When N incorporated on the O sublattice (site 1 of 7) in Fe2 O14 P4 Pb1 in P-1, #2 (on 1 of 28 sublattice sites) is calculated with r2SCAN (remark: not the ground state), the total spin moment m_s of the cell is 19 μ_B and the largest single-site spin moment (m_max) is 4.123 μ_B.